[r²SCAN+rVV10] OH-terminated α-cristobalite SiO2(101) bearing 4.9 single Si–OH groups per square nanometer, W atom (in C10H24N3O3W; bonded to 3 N, and to O of the surface) of the adsorbed product of the step O-W(NtBu)2(NMe2)* + O3 → O-W(NtBu)2(NMeCH2-OOOH)* (earlier: W(NtBu)2(NMe2)2 binds at O-H and loses NMe2 as HNMe2), adsorption density 0.61 nm⁻² (remark: the product may have lower forms): shortest bond length W-N = 1.74 Å, longest bond length W-N = 1.96 Å, bond length W-O (to the surface) = 1.90 Å, height above the adsorbate-free surface's top heavy atom = 1.4 Å